Calculated properties

- ordered Sr0.5Ca0.5Ga3 (space group Pmm2): r2SCAN+rVV10 density 5.31 g/cm3, energy above the convex hull of competing phases 19 meV/atom, cohesive energy (E_coh) 3.31 eV/atom, DOS at EF 0.29 per eV per atom
- Ra2LaI2Br5 (space group P2_1/m): r2SCAN+rVV10 density 5.77 g/cm3, energy above the convex hull of competing phases 54 meV/atom, cohesive energy (E_coh) 4.06 eV/atom
- CaZn2Al2 (space group I4/mmm): r2SCAN+rVV10 density 3.97 g/cm3, cohesive energy (E_coh) 2.94 eV/atom, DOS at EF 0.34 per eV per atom
- Si2ON2 (space group Cmc21): r2SCAN+D4 density 2.83 g/cm3, energy above the convex hull of competing phases -18 meV/atom; vs expt.: density = 2.8 g/cm³ (theoretical (fully dense) density)
- Tl3NbSe4 (space group I-43m): r2SCAN+rVV10 density 6.99 g/cm3, energy above the convex hull of competing phases -44 meV/atom, cohesive energy (E_coh) 3.76 eV/atom
- Zr6PdPb2 (space group P-62m): r2SCAN meta-GGA density 8.71 g/cm3, cohesive energy (E_coh) 5.25 eV/atom, DOS at EF 0.783 per eV per atom
- NaSbSe2 (space group Pc): r2SCAN+rVV10 density 4.64 g/cm3, cohesive energy (E_coh) 3.07 eV/atom; vs expt.: NaSbSe2 (β, NaCl type, high-temperature modification, Fm-3m): density = 4.73 g/cm³ (X-ray density)
- Pb2HgBr6 (space group C2/m): optB86b-vdW density 6.03 g/cm3, energy above the convex hull of competing phases 33 meV/atom
- LuTeI (space group Pmmn): r2SCAN+rVV10 density 6.57 g/cm3, energy above the convex hull of competing phases 5 meV/atom, cohesive energy (E_coh) 4.39 eV/atom
- Cs3Sn2Br9 (space group P-3m1): r2SCAN+rVV10 density 4.48 g/cm3, energy above the convex hull of competing phases 8 meV/atom, cohesive energy (E_coh) 3.03 eV/atom
- CsCuBr2 (space group I-4m2): r2SCAN+rVV10 density 4.99 g/cm3, energy above the convex hull of competing phases 36 meV/atom, cohesive energy (E_coh) 3.15 eV/atom
- ScNiZnAl (space group F-43m): r2SCAN meta-GGA density 5.56 g/cm3, energy above the convex hull of competing phases 63 meV/atom, cohesive energy (E_coh) 3.94 eV/atom, DOS at EF 0.44 per eV per atom